Calculated properties

formula & symmetry & case & theory & remark & result \\
\hline
InN4ScY2 & Cmmm & neutral N-site vacancy (next to 1 In, 1 Sc and 4 Y), 32-atom cell, from the pure elements & PBEsol & - & formation energy 2.98 eV \\
Be2F8K2Sr & R-3m & Al incorporated on the Be sublattice, 1 in 8 & HSE06 & doubtful: it includes the strain energy of another functional's geometry & substitution energy 3.60 eV \\